Compound	Case	Method	Remark	Result
the gas-phase ion-pair formation e⁻ + IF4 → IF3⁺ + F⁻ + e⁻	-	ωB97M-V//ωB97X-D3(BJ)	not checked against measurements	minimum energy thermochemically required for the reaction at 0 K 9.58 eV
adlayer of atomic N on Al-terminated γ-TiAl(110)	surface cell area 1.37 nm²	rev-vdW-DF2	the surface itself rearranges; lies above a mixture of thinner and denser layers in rev-vdW-DF2; may be far too high, as forms that rebuild the surface were set aside	eΦ at an adsorbate coverage of 11.0 per nm² 4.08 eV; eΦ at an adsorbate coverage of 11.7 per nm² 4.16 eV; eΦ at an adsorbate coverage of 13.9 per nm² 4.09 eV
amorphous Al2O3 with 7.2×10¹⁴ OH/cm²	reaction O-H* + Mo(NtBu)2(NMe2)2 → O-Mo(NtBu)2(NMe2)* + HNMe2 (Mo(NtBu)2(NMe2)2 = bis(tert-butylimido)bis(dimethylamido)molybdenum) at a full inhibitor layer of bis(dimethylamino)dimethylsilane (bound by SiMe2(NMe2)2 + H* → SiC4H12N* + C2H7N; 1.8 per nm²), less one molecule per cell,, 1.11 nm² supercell	ωB97M-V//r²SCAN+rVV10	not checked against measurements; one patch of a glass that a learned potential made; the slab has a lower form; the top may be a constrained point on the way into the layer	transition-state energy relative to the separated reactants -0.74 eV; shift of the transition-state energy by the inhibitor, inhibited less uninhibited surface, each at its best site 0.50 eV
O vacancy near the interface of nitrided SiO2 on Si(001)	0.2 Å into the amorphous SiO2 from interface 1, total charge 0, reaction: Si-Si + H2 → Si-H + H-Si	HSE06 + transition-state theory with a kT/h prefactor	one path at one site in one model; an end point may not be fully relaxed; more than one step, with one saddle converged; not checked against measurements	log10(k_reverse [s⁻¹]) at 125 °C, incl. ZPE -8.4; log10(k_reverse [s⁻¹]) at 400 °C, incl. ZPE 0.5
single Ti adatom on uncoated TiN(100)	-	r²SCAN+rVV10	the program warned about an electronic state	shortest distance to an N atom at the most stable adsorption site 1.90 angstrom; height above the topmost atom of the clean surface at the most stable adsorption site 1.88 angstrom; Bader charge at the preferred adsorption site 0.38 e; adatom local spin magnetic moment, magnitude, by Hirshfeld analysis at the energetically most favourable site 1.26 Bohr magnetons
m-HfO2	Rh at an interstitial site, μ_tot(q = +3) = 0 μB, μ_tot(q = +2) = 1 μB	HISS	a lower electronic state was found; an unsure charge correction; such barriers missed their lab check, and real ones can be far lower	ΔE_b for e⁻ capture (Marcus), initial charge state +3 0.85 eV
gaseous MoCl3(NEtMe)⁻	quartet, anion of: trichloro(ethylmethylamido)molybdenum	ωB97X-D3(BJ)	-	highest Hirshfeld atomic spin density on any Cl atom 0.14; Hirshfeld spin on the ethylmethylamide ligand 0.10
NH2/H-terminated AlN(10-10) (one NH2 per surface Al, one H per surface N)	reaction N-AlMe2* + H → N-AlMe(CH2)* + H2 (hydrogen abstraction by a radical; following N-H* + AlMe3 → N-AlMe2* + CH4; the grafted Al is bonded to one N and one NH2 of the surface), 0.93 nm² supercell	r²SCAN+rVV10	not checked against measurements; no other adsorption site was searched	energy change on reactant adsorption (adsorbed minus separated) -0.07 eV